monoclinic Zn2WPN5 [Cc] / r2SCAN / crystallographic density Dx: 5.78 g/cc / E_hull (compound itself excluded from the hull): 91 meV atom⁻¹ / cohesive energy of the solid: 4.68 eV per atom
Mg3PCl3 [Pm-3m] / r2SCAN / crystallographic density Dx: 2.46 g/cc / E_hull (compound itself excluded from the hull): 55 meV atom⁻¹ / cohesive energy of the solid: 3.40 eV per atom
VCrNiAl7 [I4/mmm] / r2SCAN / crystallographic density Dx: 4.14 g/cc / E_hull (compound itself excluded from the hull): 41 meV atom⁻¹ / cohesive energy of the solid: 4.12 eV per atom / electronic density of states at the Fermi level N(EF): 0.27 per eV per atom
monoclinic BiAuO2 [C2/c] / r2SCAN / crystallographic density Dx: 9.45 g/cc / cohesive energy of the solid: 3.60 eV per atom
UCo4B4 [P42/nmc], no spin / r2SCAN / crystallographic density Dx: 10.04 g/cc / cohesive energy of the solid: 5.76 eV per atom / electronic density of states at the Fermi level N(EF): 0.807 per eV per atom [measured: UCo4B4 (CeCo4B4 type, P42/nmc): density = 9.39 g/cm³ (X-ray diffraction)]
triclinic CuFe2TiO6 [P1] / r2SCAN+U / crystallographic density Dx: 5.16 g/cc / E_hull (compound itself excluded from the hull): 74 meV atom⁻¹
tetragonal EuB2C2 [I4/mcm] / PBE / crystallographic density Dx: 5.89 g/cc / E_hull (compound itself excluded from the hull): -95 meV atom⁻¹ / cohesive energy of the solid: 6.41 eV per atom / electronic density of states at the Fermi level N(EF): 0.28 per eV per atom
hexagonal Fe5Co4Ga [P6_3/mmc] / r2SCAN / crystallographic density Dx: 8.27 g/cc / E_hull (compound itself excluded from the hull): 110 meV atom⁻¹ / cohesive energy of the solid: 4.61 eV per atom / electronic density of states at the Fermi level N(EF): 0.52 per eV per atom
cubic LiNbRuIn [F-43m] / r2SCAN / crystallographic density Dx: 8.27 g/cc / E_hull (compound itself excluded from the hull): 128 meV atom⁻¹ / cohesive energy of the solid: 4.39 eV per atom / electronic density of states at the Fermi level N(EF): 0.85 per eV per atom
orthorhombic Na2BaTi2Si4O14 [Ima2] / r2SCAN / crystallographic density Dx: 3.48 g/cc / E_hull (compound itself excluded from the hull): 15 meV atom⁻¹ / cohesive energy of the solid: 6.18 eV per atom [measured: density = 3.432 g/cm³ (batisite)]
orthorhombic K2GeV3O10 [Pna2_1] / r2SCAN+U / crystallographic density Dx: 3.39 g/cc / E_hull (compound itself excluded from the hull): 41 meV atom⁻¹
RbSrCl3 [R-3] / r2SCAN+rVV10 / crystallographic density Dx: 2.63 g/cc / E_hull (compound itself excluded from the hull): 61 meV atom⁻¹ / cohesive energy of the solid: 3.97 eV per atom
LiCaH3 [Pm-3m] / r2SCAN+rVV10 / crystallographic density Dx: 1.78 g/cc / E_hull (compound itself excluded from the hull): 30 meV atom⁻¹ / cohesive energy of the solid: 2.75 eV per atom
cubic Sc7As9 [Fm-3m] / r2SCAN / crystallographic density Dx: 4.98 g/cc / cohesive energy of the solid: 4.68 eV per atom / electronic density of states at the Fermi level N(EF): 0.059 per eV per atom
monoclinic HoPt2Ge2 [P2_1/c] / PBE / crystallographic density Dx: 12.36 g/cc / electronic density of states at the Fermi level N(EF): 0.37 per eV per atom
orthorhombic CeNiGa2 [Cmmm] / r2SCAN / crystallographic density Dx: 7.47 g/cc / E_hull (compound itself excluded from the hull): -9 meV atom⁻¹ / cohesive energy of the solid: 4.22 eV per atom / electronic density of states at the Fermi level N(EF): 0.95 per eV per atom